Calculated properties

O_i in amorphous InGaZnO4, site whose relaxed q = 0 state is a peroxy group, bonds in Å: first O to Ga 1.91 and In 2.13, second O to In 2.19 and 2.33 by HSE06 (remark: a learned potential made the glass; not checked against measurements, and a related check on crystals missed; a single hole may be bound too weakly; one site in one model; includes a lasting rearrangement of the glass) → charge-state transition level (−/2−) under the CBM 1.32 eV, charge-state transition level (−/2−) referenced to the VBM 1.25 eV